Computed values

strontium hafnium chloride (SrHfCl6) (space group R-3, no. 148) by r2SCAN+rVV10 -> distance to the next valence band 0.00 eV
Ac4O2Se3F2 (space group P-3m1) by r2SCAN -> distance to the next valence band 0.00 eV
ScNaRb2At6 (space group Fm-3m, no. 225) by r2SCAN+rVV10 -> distance to the next valence band 0.00 eV
RbCsGeS3 (space group C2/m, no. 12) by r2SCAN+rVV10 -> distance to the next valence band 0.00 eV
C10H13AgO2S2 (space group P-1, no. 2) by r2SCAN+rVV10 -> distance to the next valence band 0.32 eV
ordered Rb0.5K1.5TeO3 (space group P321, no. 150) by r2SCAN -> distance to the next valence band 0.15 eV
magnesium metavanadate (space group P21, no. 4) by r2SCAN -> distance to the next valence band 0.17 eV
cesium cadmium indium chloride (CsCdInCl6) (space group P312, no. 149) by r2SCAN+rVV10 -> distance to the next valence band 0.00 eV
cesium bismuth beryllium bromide (CsBiBe2Br8) (space group R-3, no. 148) by r2SCAN+rVV10 -> distance to the next valence band 0.00 eV
cesium silver indium chloride (CsAg2InCl6) (space group R3, no. 146) by r2SCAN+rVV10 -> distance to the next valence band 0.00 eV
BaLaReN4 (space group P21/m) by r2SCAN -> distance to the next valence band 0.00 eV
cesium indium bromide (Cs5InBr6) (space group C2/m, no. 12) by r2SCAN+rVV10 -> distance to the next valence band 1.09 eV
Rb2CsBP2 (space group C2/c, no. 15) by r2SCAN+rVV10 -> distance to the next valence band 0.00 eV
rubidium samarium holmium telluride (Rb3Sm2HoTe6) (space group C2/m, no. 12) by r2SCAN+rVV10 -> distance to the next valence band 0.00 eV
HSCl7 (space group P-1, no. 2) by r2SCAN+rVV10 -> distance to the next valence band 0.04 eV
cadmium beryllium bromide (CdBeBr4) (space group P-42c, no. 112) by r2SCAN+rVV10 -> distance to the next valence band 0.07 eV